Computed values

Task: estimate the HISS + one-dimensional multiphonon theory with HSE06 coupling result for a Hf interstitial (Hfᵢ) in monoclinic hafnia (N↑ − N↓ equivalent to 0 μB at q = 0 and 1 μB at q = -1) (remark: a lower electronic state was found; from an extrapolated curve; near or past the s-wave limit, so it only shows fast capture; such values missed their lab check badly, and real capture can be far faster).
Answer: direct multiphonon capture cross-section at 300 K (electron capture at charge 0) 1.7e-14 cm²